Calculated properties

tetragonal Pb₂ZrSnO₆ (#123); rSCAN (remark: doubtful: it includes the strain energy of another functional's geometry); E_form: -2.17 eV/atom
rhombohedral PbHgS₂ (#160); DFT-PBE (remark: doubtful: it includes the strain energy of another functional's geometry); E_form: -0.39 eV/atom
TiMoN2F4 (Amm2); PBE+D3(BJ); E_form: -1.91 eV/atom
triclinic Hf₃ZrTi₂N₆ (#2); DFT (r2SCAN); E_form: -1.89 eV/atom
tetragonal BaCaPd₄Bi₄ (#139); vdW-DF-C09 (remark: doubtful: it includes the strain energy of another functional's geometry); E_form: -0.39 eV/atom
ZnTe (P63mc); DFT (r2SCAN); E_form: -0.56 eV/atom [expt.: ZnTe (zincblende (B3), F-43m): formation enthalpy -120 kJ/mol (298 K)]
TaMo3SeTe7, sheet; DFT-PBEsol (remark: doubtful: it includes the strain energy of another functional's geometry); E_form: -0.27 eV/atom
tetragonal FeCo₂Pd (#99); revPBE (remark: doubtful: it includes the strain energy of another functional's geometry); E_form: 0.01 eV/atom